Calculations on rhombohedral RbSbTe<sub>2</sub> (space group R-3m) with PET-OMat-S (machine-learned potential) yield a bulk modulus of 25 GPa.
Calculations on trigonal Ga<sub>2</sub>Ni<sub>2</sub>Sn (space group P-3m1) with DFT-HSE06 yield a bulk modulus of 124 GPa.
With Stillinger-Weber (force field), we obtain for trigonal ordered Cd<sub>0.5</sub>Hg<sub>0.5</sub>S<sub>0.25</sub>Se<sub>0.75</sub> (space group P3m1) a bulk modulus of 55 GPa.
With MACE-MPA-0 (machine-learned potential), we obtain for Na2CoSnO4 (space group P2/m) a bulk modulus of 93 GPa.
Calculations on B4N2PAs (space group R3m) with PET-MAD-S 1.6 (machine-learned potential) yield a bulk modulus of 211 GPa.
Calculations on ScInN2 (space group P3m1) with DFT-PBEsol yield a bulk modulus of 140 GPa.
With PET-OMat-S (machine-learned potential), we obtain for HfZr3Pd2 (space group P4mm) a bulk modulus of 119 GPa.
Calculations on SrCa2Zn2Ga2 (space group R-3m) with PET-OMat-S (machine-learned potential) yield a bulk modulus of 31 GPa.
With rVV10, we obtain for triclinic Br<sub>3</sub>ClCsOV (space group P1) a bulk modulus of 13 GPa.
Calculations on CdZn3O4 (space group P-4m2) with MACE-MPA-0 (machine-learned potential) yield a bulk modulus of 115 GPa.
With EAM (force field), we obtain for tetragonal CuFe<sub>2</sub>Ni<sub>3</sub> (space group P4/mmm) a bulk modulus of 139 GPa.
With DFT-PBEsol, we obtain for GeNbSi2C3Sn (space group Cm) a bulk modulus of 135 GPa.